DFT results

Calculations on K2GeAs2 (Ibam, No. 72) with MPB, on r2SCAN with the gap of HSE06 yield a shortest wavelength at which a waveguide's dispersion is anomalous of 993 nm.
Calculations on SrCa3Sn4O12 (Pm, No. 6) with MPB, on r2SCAN with the gap of HSE06 yield a shortest wavelength at which a waveguide's dispersion is anomalous of 639 nm.
With MPB, on r2SCAN with the gap of HSE06, we obtain for K6Pb2O5 (P-1, No. 2) a shortest wavelength at which a waveguide's dispersion is anomalous of 1038 nm.
Calculations on NaNbO2 (P6_3/mmc, No. 194) with MPB, on r2SCAN with the gap of HSE06 yield a shortest wavelength at which a waveguide's dispersion is anomalous of 789 nm.
With MPB, on r2SCAN+rVV10 with the gap of HSE06, we obtain for Tl2CdGeTe4 (I-42m) (remark: the shortest wavelength that was tried) a shortest wavelength at which a waveguide's dispersion is anomalous of 1941 nm.
With MPB, on r2SCAN with the gap of HSE06, we obtain for Sc2SnTe4 (Pnma, No. 62) (remark: the shortest wavelength that was tried) a shortest wavelength at which a waveguide's dispersion is anomalous of 1208 nm.
With MPB, on r2SCAN with the gap of HSE06, we obtain for MgCdO2 (R-3m, No. 166) a shortest wavelength at which a waveguide's dispersion is anomalous of 747 nm.
Calculations on ilmenite-type MgGeO3 with MPB, on r2SCAN with the gap of HSE06 yield a shortest wavelength at which a waveguide's dispersion is anomalous of 531 nm.